With PBEsol ΔSCF on r2SCAN+rVV10 geometries, we obtain for a C atom (bonded to 2 H, C and Al; C-C 1.53 Å, C-Al 1.98 Å) of intact adsorbed AlEt3 on bare Co(0001) (coverage 1.19 per nm²) (remark: its lab check passed, but had no case like this; partly dissociated, with a bond stretched by over 18%; at best metastable, as a reacted form is lower) a C 1s binding energy (referenced to the Fermi level, calibrated to one measured line) of 283.46 eV.
Calculations on a C atom (in C9H17N2Zr; bonded to H, 2 C and Zr; one of 5 alike) of the adsorbed product of the step ZrCp(NMe2)3 → Zr(C5H5)(NMe2)2* + NMe2* on clean TiN(100) surface (coverage 0.86 × 10¹⁴ cm⁻²) with PBEsol ΔSCF on r2SCAN+rVV10 geometries (remark: its lab check passed, but had no case like this; the program warned about the relaxation's electronic state; the product may have lower forms) yield a C 1s binding energy (referenced to the Fermi level, calibrated to one measured line) of 285.22 eV.
Calculations on a C atom (bonded to H and 2 C; C-C 1.39 Å) of intact adsorbed pyridine on bare GaN(10-10) (coverage 1.01 per nm²) with r2SCAN ΔSCF on r2SCAN+rVV10 geometries (remark: its lab check passed, but had no case like this; less sure, as electrons probably drifted into a level that the hole pulls down) yield an E_B(C 1s) (adsorbate-free surface E_vac = 0, calibrated to one experimental line) of 291.28 eV.
With PBEsol ΔSCF on r2SCAN+rVV10 geometries, we obtain for a C atom (bonded to 3 H and B) of intact adsorbed BMe3 on bare C54-TiSi2(001) (coverage 0.64 per nm²) (remark: its lab check passed, but had no case like this; the thin slab distorts; the surface is metastable, as it has a lower form; a bond of the surface opens) a C 1s binding energy (referenced to the Fermi level, calibrated to one measured line) of 284.08 eV.
Calculations on a C atom (in C8H10O2Ru; bonded to 2 H, C and Ru; one of 2 alike) of the adsorbed product of the step Ru(dmbd)(CO)3 → Ru(dmbd)(CO)2* + CO* (dmbd = 2,3-dimethylbutadiene) on Pt(111)-(2×2)-O (θ = 1/4, fcc sites) (coverage 0.94 × 10¹⁴ cm⁻²) with PBEsol ΔSCF on r2SCAN+rVV10 geometries (remark: its lab check passed, but had no case like this; the program warned about the relaxation's electronic state; the product may have lower forms) yield a C 1s binding energy (referenced to the Fermi level, calibrated to one measured line) of 283.87 eV.
With r2SCAN ΔSCF on r2SCAN+rVV10 geometries, we obtain for a C atom (bonded to 3 H and N; one of 2 alike) of intact adsorbed HNMe2 on F/a-HfO2 at 6.7 F atoms nm⁻² (coverage 0.84 × 10¹⁴ cm⁻²) (remark: its lab check passed, but had no case like this; one small patch, and a learned potential made the glass; the surface is metastable, as it has a lower form; a bond of the surface opens) an E_B(C 1s) (adsorbate-free surface E_vac = 0, calibrated to one experimental line) of 291.52 eV.
Calculations on a C atom (bonded to 3 H and O) of intact adsorbed MeOH on hydroxylated β-Ga2O3(010) at a terminal OH coverage of 5.8 nm⁻² and a bridging OH coverage of 5.8 nm⁻² (coverage 0.73 × 10¹⁴ cm⁻²) with HSE06 ΔSCF on r2SCAN+rVV10 geometries (remark: its lab check passed, but had no case like this) yield an E_B(C 1s) (adsorbate-free surface E_vac = 0, calibrated to one experimental line) of 292.00 eV.
Calculations on a C atom (bonded to 3 H and C) of intact adsorbed BuSH on p(2×2) asymmetric-dimer reconstruction of clean Ge(100) (coverage 0.78 × 10¹⁴ cm⁻²) with HSE06 ΔSCF on r2SCAN+rVV10 geometries (remark: its lab check passed, but had no case like this) yield an E_B(C 1s) (adsorbate-free surface E_vac = 0, calibrated to one experimental line) of 289.62 eV.